Relaxed structures from a DFT study of Ga on Si's site at the Frank partial of vacancy type in Si (Fd-3m)

They can include metastable forms and reference structures, such as a clean host or a free molecule. Learned potentials proposed many of the starting structures, and made any amorphous part.

The defect in the dipole's cell (GaSi615, charge +1), relaxed in r2SCAN:
616
Lattice="21.269 -20.057 -2.2998 19.0102 20.057 1.6686 0 0 15.3992" pbc="T T T"
Si 31.863 -7.051 -0.555
Si 34.041 -6.05 -0.585
Si 34.052 -3.658 -0.61
Si 29.585 -3.143 -0.606
Si 36.283 -2.787 -0.621
Si 23.001 -13.383 -0.362
Si 23.031 -11.031 -0.366
Si 29.716 -10.591 -0.447
Si 25.258 -10.157 -0.395
Si 25.29 -7.799 -0.394
Si 20.738 -7.299 -0.357
Si 27.478 -6.792 -0.435
Si 20.73 -4.992 -0.352
Si 27.509 -4.416 -0.418
Si 22.931 -4.213 -0.361
Si 18.595 -1.137 -0.366
Si 18.455 -17.275 -0.335
Si 20.724 -16.523 -0.343
Si 20.746 -14.173 -0.341
Si 16.186 -13.327 -0.306
Si 16.2 -10.964 -0.296
Si 18.483 -10.344 -0.33
Si 18.498 -8.025 -0.337
Si 14.02 -6.885 -0.295
Si 14.034 -4.551 -0.331
Si 16.34 -4.174 -0.345
Si 22.758 -1.933 -0.293
Si 11.761 -9.721 -0.198
Si 11.727 -7.331 -0.165
Si 24.867 -1.106 -0.221
Si 7.359 -6.052 -0.086
Si 24.847 1.161 -0.125
Si 7.39 -3.634 -0.044
Si 9.66 -2.887 -0.048
Si 2.822 -0.379 0.041
Si 27.127 1.4 0.044
Si 7.314 0.445 0.126
Si 9.55 -0.347 0.24
Si 30.728 0.37 1.069
Si 32.967 -0.425 1.193
Si 30.735 -3.888 1.32
Si 32.914 -2.863 1.307
Si 13.176 -1.369 1.276
Si 39.704 -0.378 1.304
Si 37.455 0.398 1.28
Si 30.723 -6.318 1.372
Si 15.454 -1.14 1.436
Si 30.606 2.925 1.368
Si 32.887 3.65 1.354
Si 32.92 6.07 1.401
Si 26.373 -13.252 1.536
Si 26.4 -10.875 1.525
Si 28.579 -9.874 1.483
Si 28.616 -7.484 1.479
Si 24.124 -7.136 1.538
Si 26.311 -3.856 1.53
Si 15.432 1.127 1.53
Si 28.554 7.363 1.487
Si 28.517 9.747 1.521
Si 21.871 -17.284 1.578
Si 24.128 -16.486 1.569
Si 17.32 -14.126 1.612
Si 24.146 -14.123 1.56
Si 19.598 -13.425 1.588
Si 19.625 -11.086 1.59
Si 21.879 -10.317 1.564
Si 15.11 -10.101 1.637
Si 21.898 -7.984 1.563
Si 15.105 -7.756 1.625
Si 17.397 -7.247 1.591
Si 17.417 -4.948 1.581
Si 24.123 -4.809 1.554
Si 19.637 -4.229 1.576
Si 12.965 -3.658 1.592
Si 19.607 -1.922 1.568
Si 21.751 -1.147 1.628
Si 17.541 1.951 1.605
Si 26.262 6.91 1.621
Si 24.082 10.983 1.617
Si 24.094 13.344 1.625
Si 12.834 -10.652 1.71
Si 26.072 -1.567 1.709
Si 21.702 1.154 1.678
Si 17.358 4.23 1.679
Si 23.934 4.198 1.672
Si 12.775 4.423 1.737
Si 26.235 4.575 1.664
Si 19.557 5.01 1.671
Si 19.547 7.317 1.677
Si 14.993 7.81 1.714
Si 21.786 8.044 1.657
Si 15.025 10.17 1.715
Si 21.8 10.363 1.65
Si 17.252 11.047 1.686
Si 17.281 13.399 1.683
Si 19.536 14.191 1.662
Si 19.564 16.541 1.668
Si 21.837 17.295 1.66
Si 8.411 -6.993 1.824
Si 10.659 -6.372 1.785
Si 10.66 -3.951 1.834
Si 23.846 1.924 1.779
Si 12.804 6.802 1.754
Si 10.567 10.601 1.768
Si 3.977 -3.548 1.91
Si 6.247 -2.799 1.897
Si 3.999 2.804 1.942
Si 10.693 3.15 1.93
Si 6.234 3.665 1.933
Si 6.243 6.06 1.908
Si 8.42 7.061 1.876
Si 6.199 -0.386 2.026
Si 27.685 0.14 2.024
Si 3.96 0.411 1.977
Si 10.567 0.684 2.22
Si 29.723 -0.668 2.945
Si 12.606 -0.117 3.144
Si 34.078 0.406 3.144
Si 34.048 -3.649 3.236
Si 29.592 -3.134 3.237
Si 36.282 -2.786 3.228
Si 36.318 -0.392 3.194
Si 31.864 -7.05 3.295
Si 34.04 -6.045 3.262
Si 34.029 2.822 3.267
Si 36.303 3.566 3.259
Si 29.626 3.97 3.339
Si 31.869 7.014 3.345
Si 29.717 -10.59 3.402
Si 27.48 -6.788 3.415
Si 27.511 -4.41 3.431
Si 16.45 -1.903 3.381
Si 29.621 6.393 3.384
Si 18.441 -17.275 3.511
Si 20.716 -16.523 3.502
Si 20.744 -14.173 3.508
Si 23 -13.383 3.488
Si 16.187 -13.326 3.546
Si 23.03 -11.031 3.484
Si 18.482 -10.345 3.52
Si 25.258 -10.156 3.454
Si 18.497 -8.026 3.513
Si 25.291 -7.797 3.455
Si 20.737 -7.3 3.492
Si 20.729 -4.993 3.497
Si 14.034 -4.551 3.518
Si 16.34 -4.174 3.505
Si 22.929 -4.214 3.489
Si 18.594 -1.137 3.484
Si 18.545 1.164 3.534
Si 14.224 1.585 3.451
Si 25.176 7.777 3.548
Si 25.17 10.122 3.535
Si 27.445 10.677 3.462
Si 16.199 -10.964 3.554
Si 14.019 -6.886 3.555
Si 22.755 -1.935 3.557
Si 24.863 -1.109 3.63
Si 20.688 1.94 3.595
Si 27.318 3.683 3.585
Si 13.975 3.871 3.638
Si 20.644 4.246 3.595
Si 16.162 4.824 3.613
Si 22.86 4.968 3.594
Si 16.16 7.151 3.631
Si 22.885 7.267 3.581
Si 18.386 8.001 3.606
Si 18.403 10.333 3.606
Si 13.884 10.887 3.646
Si 20.656 11.104 3.58
Si 13.911 13.263 3.636
Si 20.682 13.443 3.582
Si 16.137 14.139 3.611
Si 22.959 14.145 3.557
Si 16.157 16.503 3.604
Si 18.415 17.303 3.596
Si 11.761 -9.72 3.653
Si 11.727 -7.33 3.685
Si 24.837 1.158 3.726
Si 11.668 7.495 3.691
Si 11.706 9.886 3.687
Si 7.357 -6.048 3.764
Si 7.39 -3.631 3.805
Si 9.661 -2.887 3.801
Si 9.55 3.897 3.849
Si 9.562 6.329 3.8
Si 2.822 -0.378 3.891
Si 0.573 0.396 3.868
Si 27.115 1.391 3.897
Si 7.369 2.88 3.861
Si 7.314 0.444 3.976
Si 9.551 -0.347 4.09
Si 30.73 0.367 4.928
Si 32.968 -0.426 5.047
Si 13.176 -1.369 5.125
Si 37.453 0.397 5.132
Si 30.723 -6.316 5.22
Si 30.735 -3.883 5.169
Si 32.915 -2.863 5.159
Si 39.704 -0.377 5.154
Si 30.619 2.911 5.218
Si 32.891 3.652 5.214
Si 28.579 -9.873 5.333
Si 28.616 -7.483 5.328
Si 15.454 -1.14 5.285
Si 32.921 6.071 5.255
Si 28.556 7.351 5.334
Si 21.871 -17.284 5.422
Si 24.127 -16.486 5.415
Si 24.146 -14.123 5.409
Si 19.598 -13.425 5.438
Si 26.373 -13.251 5.385
Si 19.625 -11.086 5.44
Si 26.4 -10.875 5.374
Si 21.879 -10.317 5.413
Si 21.898 -7.984 5.413
Si 17.396 -7.247 5.441
Si 24.124 -7.136 5.388
Si 17.417 -4.948 5.43
Si 24.123 -4.809 5.404
Si 19.636 -4.229 5.425
Si 26.311 -3.856 5.38
Si 12.965 -3.658 5.441
Si 19.607 -1.923 5.418
Si 15.431 1.127 5.38
Si 28.52 9.741 5.366
Si 17.32 -14.127 5.464
Si 15.109 -10.102 5.488
Si 15.105 -7.756 5.475
Si 21.75 -1.147 5.478
Si 21.699 1.154 5.529
Si 17.54 1.951 5.455
Si 17.353 4.23 5.529
Si 23.944 4.194 5.515
Si 26.251 4.571 5.509
Si 19.551 5.011 5.521
Si 26.264 6.906 5.468
Si 19.546 7.317 5.527
Si 21.784 8.046 5.507
Si 21.798 10.364 5.5
Si 17.252 11.047 5.536
Si 24.08 10.985 5.466
Si 24.093 13.346 5.474
Si 17.281 13.399 5.533
Si 19.536 14.191 5.512
Si 19.564 16.541 5.518
Si 21.838 17.295 5.51
Si 12.833 -10.653 5.561
Si 10.659 -6.372 5.635
Si 26.069 -1.568 5.559
Si 23.843 1.922 5.632
Si 12.775 4.422 5.588
Si 12.805 6.801 5.604
Si 14.993 7.81 5.564
Si 15.026 10.169 5.566
Si 10.568 10.602 5.618
Si 8.411 -6.992 5.67
Si 10.66 -3.951 5.684
Si 6.248 -2.799 5.748
Si 8.421 7.061 5.725
Si 3.977 -3.548 5.76
Si 3.961 0.412 5.827
Si 4.003 2.804 5.792
Si 10.694 3.15 5.78
Si 6.236 3.665 5.783
Si 6.244 6.06 5.758
Si 6.2 -0.386 5.876
Si 27.683 0.136 5.878
Si 10.567 0.684 6.071
Si 29.72 -0.67 6.802
Si 36.316 -0.393 7.046
Si 12.606 -0.118 6.994
Si 34.075 0.406 7
Si 31.865 -7.052 7.142
Si 34.04 -6.045 7.111
Si 34.048 -3.65 7.088
Si 29.593 -3.137 7.089
Si 36.282 -2.786 7.079
Si 34.029 2.821 7.128
Si 36.303 3.566 7.112
Si 16.45 -1.903 7.231
Si 29.626 3.969 7.179
Si 29.621 6.393 7.235
Si 31.869 7.014 7.199
Si 20.723 -16.523 7.348
Si 23.001 -13.382 7.337
Si 23.031 -11.03 7.333
Si 29.717 -10.591 7.252
Si 25.259 -10.156 7.304
Si 25.291 -7.797 7.305
Si 20.737 -7.3 7.342
Si 27.48 -6.789 7.265
Si 20.729 -4.993 7.347
Si 27.51 -4.41 7.281
Si 22.929 -4.214 7.338
Si 18.594 -1.137 7.334
Si 14.224 1.584 7.301
Si 27.445 10.678 7.305
Si 18.453 -17.275 7.357
Si 20.746 -14.172 7.358
Si 16.186 -13.328 7.398
Si 16.199 -10.965 7.405
Si 18.482 -10.345 7.37
Si 18.497 -8.026 7.363
Si 14.019 -6.885 7.404
Si 14.034 -4.551 7.368
Si 16.34 -4.174 7.355
Si 22.754 -1.935 7.407
Si 18.544 1.164 7.384
Si 20.687 1.94 7.446
Si 27.319 3.68 7.437
Si 20.645 4.247 7.44
Si 22.861 4.968 7.435
Si 22.885 7.267 7.427
Si 25.176 7.777 7.396
Si 25.171 10.121 7.382
Si 20.657 11.104 7.431
Si 20.683 13.443 7.432
Si 22.959 14.146 7.408
Si 18.414 17.303 7.446
Si 11.761 -9.721 7.504
Si 11.727 -7.331 7.535
Si 24.862 -1.109 7.481
Si 13.975 3.871 7.489
Si 16.162 4.823 7.465
Si 16.161 7.151 7.481
Si 11.669 7.495 7.54
Si 18.386 8.001 7.456
Si 11.706 9.885 7.536
Si 18.404 10.333 7.457
Si 13.884 10.889 7.495
Si 13.91 13.266 7.484
Si 16.137 14.14 7.46
Si 16.156 16.504 7.453
Si 7.359 -6.052 7.614
Si 24.839 1.158 7.577
Si 9.562 6.329 7.649
Si 7.391 -3.634 7.655
Si 9.661 -2.887 7.651
Si 2.823 -0.378 7.741
Si 0.573 0.396 7.718
Si 7.369 2.88 7.711
Si 9.55 3.897 7.699
Si 7.314 0.444 7.826
Si 27.118 1.387 7.752
Si 9.551 -0.347 7.94
Si 30.719 0.366 8.788
Si 32.962 -0.426 8.903
Si 30.738 -3.894 9.017
Si 32.914 -2.865 9.011
Si 13.176 -1.369 8.976
Si 39.704 -0.378 9.004
Si 37.455 0.398 8.982
Si 30.725 -6.322 9.067
Si 15.454 -1.14 9.135
Si 30.607 2.92 9.067
Si 32.887 3.648 9.074
Si 32.92 6.068 9.109
Si 26.372 -13.252 9.235
Si 26.399 -10.876 9.224
Si 28.578 -9.875 9.182
Si 28.616 -7.485 9.178
Si 24.125 -7.136 9.237
Si 26.311 -3.857 9.23
Si 15.431 1.126 9.231
Si 28.554 7.365 9.181
Si 28.516 9.749 9.21
Si 21.868 -17.285 9.274
Si 24.125 -16.486 9.267
Si 17.322 -14.127 9.314
Si 24.145 -14.123 9.259
Si 19.598 -13.424 9.287
Si 19.626 -11.085 9.289
Si 21.88 -10.316 9.263
Si 15.11 -10.101 9.337
Si 21.898 -7.984 9.262
Si 15.105 -7.756 9.324
Si 17.397 -7.247 9.291
Si 17.417 -4.947 9.28
Si 24.123 -4.809 9.253
Si 19.637 -4.229 9.275
Si 12.966 -3.659 9.291
Si 19.607 -1.922 9.268
Si 21.751 -1.147 9.329
Si 17.54 1.951 9.306
Si 26.263 6.908 9.315
Si 21.8 10.363 9.35
Si 24.082 10.983 9.316
Si 24.094 13.345 9.324
Si 12.834 -10.657 9.411
Si 26.07 -1.568 9.409
Si 21.701 1.155 9.378
Si 17.358 4.23 9.379
Si 23.935 4.198 9.359
Si 12.775 4.423 9.438
Si 26.239 4.573 9.355
Si 19.557 5.01 9.371
Si 19.547 7.317 9.377
Si 14.993 7.81 9.413
Si 21.786 8.044 9.357
Si 15.025 10.169 9.414
Si 17.252 11.047 9.386
Si 17.281 13.399 9.382
Si 19.536 14.191 9.362
Si 19.564 16.541 9.368
Si 21.837 17.295 9.36
Si 8.412 -6.997 9.523
Si 10.659 -6.372 9.485
Si 10.66 -3.951 9.534
Si 23.844 1.926 9.482
Si 12.804 6.801 9.454
Si 10.568 10.6 9.465
Si 3.977 -3.549 9.609
Si 6.247 -2.8 9.597
Si 3.999 2.804 9.642
Si 10.693 3.15 9.631
Si 6.234 3.665 9.632
Si 6.243 6.06 9.608
Si 8.42 7.061 9.575
Si 6.2 -0.387 9.726
Si 27.691 0.13 9.733
Si 3.96 0.411 9.677
Si 10.567 0.684 9.921
Si 29.721 -0.703 10.66
Si 12.606 -0.118 10.844
Si 34.051 -3.658 10.936
Si 29.589 -3.154 10.932
Si 36.283 -2.787 10.928
Si 36.314 -0.394 10.895
Si 34.073 0.406 10.855
Si 31.863 -7.051 10.994
Si 34.041 -6.05 10.959
Si 34.049 2.825 10.982
Si 36.314 3.564 10.951
Si 29.615 3.99 11.019
Si 29.716 -10.591 11.102
Si 27.478 -6.794 11.115
Si 27.509 -4.418 11.13
Si 16.45 -1.903 11.081
Si 29.612 6.393 11.068
Si 31.866 7.008 11.052
Si 18.445 -17.276 11.21
Si 20.717 -16.524 11.202
Si 20.744 -14.174 11.208
Si 23 -13.383 11.187
Si 16.189 -13.316 11.245
Si 23.03 -11.032 11.183
Si 18.488 -10.339 11.22
Si 25.258 -10.158 11.154
Si 18.501 -8.021 11.213
Si 25.29 -7.799 11.155
Si 20.74 -7.296 11.192
Si 20.731 -4.99 11.197
Si 14.033 -4.552 11.218
Si 16.34 -4.175 11.205
Si 22.932 -4.212 11.188
Si 18.594 -1.138 11.184
Si 18.546 1.164 11.234
Si 14.224 1.584 11.151
Si 25.179 7.775 11.247
Si 25.171 10.12 11.233
Si 27.447 10.672 11.159
Si 16.207 -10.957 11.254
Si 14.019 -6.887 11.254
Si 22.758 -1.932 11.257
Si 24.866 -1.104 11.332
Si 20.69 1.941 11.295
Si 27.321 3.695 11.272
Si 13.976 3.871 11.339
Si 20.65 4.247 11.293
Si 16.164 4.824 11.314
Si 22.869 4.967 11.29
Si 16.161 7.151 11.331
Si 22.887 7.266 11.279
Si 18.386 8 11.306
Si 18.404 10.333 11.306
Si 13.884 10.887 11.344
Si 20.657 11.103 11.28
Si 13.911 13.263 11.333
Si 20.683 13.442 11.282
Si 16.137 14.139 11.31
Si 22.96 14.145 11.257
Si 16.157 16.503 11.303
Si 18.415 17.303 11.295
Si 11.762 -9.723 11.352
Si 11.727 -7.332 11.385
Si 24.85 1.163 11.423
Si 11.668 7.495 11.39
Si 11.705 9.886 11.386
Si 7.359 -6.052 11.464
Si 7.39 -3.634 11.505
Si 9.66 -2.887 11.501
Si 9.549 3.897 11.549
Si 9.561 6.329 11.499
Si 2.822 -0.379 11.59
Si 0.573 0.396 11.568
Si 27.129 1.401 11.596
Si 7.368 2.88 11.561
Si 7.314 0.444 11.676
Si 9.55 -0.347 11.79
Si 30.725 0.338 12.619
Si 32.957 -0.456 12.746
Si 13.175 -1.369 12.825
Si 37.453 0.396 12.831
Si 30.723 -6.318 12.92
Si 30.735 -3.888 12.872
Si 32.924 -2.879 12.86
Si 39.704 -0.378 12.853
Ga 30.615 2.887 12.921
Si 32.917 3.651 12.916
Si 28.578 -9.875 13.032
Si 28.616 -7.485 13.028
Si 15.454 -1.14 12.985
Si 32.935 6.061 12.955
Si 28.561 7.346 13.034
Si 21.868 -17.285 13.124
Si 24.125 -16.486 13.117
Si 24.145 -14.124 13.109
Si 19.598 -13.425 13.138
Si 26.372 -13.252 13.085
Si 19.626 -11.086 13.14
Si 26.399 -10.876 13.074
Si 21.88 -10.316 13.113
Si 21.899 -7.984 13.112
Si 17.398 -7.247 13.141
Si 24.125 -7.136 13.087
Si 17.417 -4.947 13.13
Si 24.125 -4.808 13.103
Si 19.637 -4.228 13.125
Si 26.313 -3.854 13.08
Si 12.966 -3.659 13.141
Si 19.608 -1.922 13.118
Si 15.431 1.126 13.08
Si 28.52 9.736 13.065
Si 17.322 -14.128 13.161
Si 15.111 -10.101 13.186
Si 15.106 -7.755 13.175
Si 21.752 -1.146 13.178
Si 21.705 1.156 13.228
Si 17.54 1.951 13.155
Si 17.358 4.23 13.229
Si 23.95 4.197 13.215
Si 26.258 4.572 13.208
Si 19.557 5.01 13.22
Si 26.266 6.907 13.167
Si 19.547 7.317 13.226
Si 21.787 8.044 13.206
Si 21.8 10.363 13.2
Si 17.252 11.046 13.236
Si 24.082 10.982 13.166
Si 24.094 13.344 13.174
Si 17.281 13.398 13.232
Si 19.536 14.19 13.212
Si 19.564 16.54 13.218
Si 21.837 17.295 13.209
Si 12.834 -10.657 13.259
Si 10.659 -6.373 13.334
Si 26.078 -1.563 13.259
Si 23.851 1.925 13.329
Si 12.775 4.423 13.287
Si 12.804 6.802 13.303
Si 14.993 7.81 13.263
Si 15.025 10.17 13.264
Si 10.567 10.601 13.317
Si 8.412 -6.997 13.372
Si 10.66 -3.951 13.384
Si 6.247 -2.8 13.447
Si 8.42 7.061 13.425
Si 3.977 -3.549 13.459
Si 3.96 0.411 13.527
Si 3.999 2.804 13.492
Si 10.693 3.15 13.48
Si 6.233 3.665 13.482
Si 6.243 6.059 13.458
Si 6.199 -0.387 13.575
Si 27.697 0.142 13.573
Si 10.566 0.684 13.77
Si 29.728 -0.693 14.489
Si 36.313 -0.394 14.744
Si 12.605 -0.118 14.693
Si 34.073 0.406 14.686
Si 34.051 2.824 14.815
Si 36.316 3.563 14.82
Si 16.45 -1.903 14.931
Si 29.605 3.989 14.895
Si 29.613 6.392 14.949
Si 31.866 7.009 14.89
Si 14.224 1.584 15.001
Si 27.448 10.671 15.008
Si 18.546 1.165 15.083
Si 20.69 1.941 15.144
Si 20.651 4.247 15.142
Si 22.869 4.967 15.138
Si 22.887 7.266 15.129
Si 25.178 7.776 15.097
Si 25.172 10.12 15.083
Si 20.657 11.103 15.13
Si 20.683 13.442 15.132
Si 22.96 14.144 15.107
Si 18.414 17.303 15.145
Si 27.315 3.7 15.154
Si 13.976 3.871 15.188
Si 16.164 4.824 15.163
Si 16.161 7.151 15.181
Si 11.668 7.495 15.24
Si 18.386 8 15.156
Si 11.705 9.886 15.236
Si 18.404 10.333 15.156
Si 13.884 10.888 15.195
Si 13.91 13.265 15.184
Si 16.136 14.139 15.16
Si 16.157 16.502 15.153
Si 9.561 6.329 15.349
Si 0.573 0.396 15.417
Si 7.368 2.88 15.41
Si 9.549 3.898 15.398
